First-principles data

Ba2LaTaO6 in R-3, (10-10) biaxial strain, ε = -1.2% / DFT-PBEsol (remark: without LO-TO splitting) / top optical phonon 778 cm⁻¹
Nb2O2IBr3 in P1, +3% uniaxial strain along [010], other dimensions held / r2SCAN+D3(BJ) (remark: without LO-TO splitting) / top optical phonon 488 cm⁻¹
Sc3GaInN5 in Imm2 / DFT-PBEsol (remark: without LO-TO splitting) / top optical phonon 638 cm⁻¹
Tl2HSI in P4mm / hybrid DFT (HSE06) (remark: without LO-TO splitting) / top optical phonon 2697 cm⁻¹
Tl2Ga3P3S3 in Pm / hybrid DFT (HSE06) (remark: without LO-TO splitting) / top optical phonon 399 cm⁻¹
KLiCu2Br4 in I222, +1% uniaxial strain along [010], other dimensions held / DFT (r2SCAN) (remark: without LO-TO splitting) / top optical phonon 301 cm⁻¹
TaW3Si8 in Pmmm / MACE-MPA-0 (machine-learned potential) (remark: without LO-TO splitting) / top optical phonon 406 cm⁻¹
ThSiSe in I4/mmm, [110], [001] shear strain component = +4.5% / DFT (r2SCAN) (remark: without LO-TO splitting) / top optical phonon 315 cm⁻¹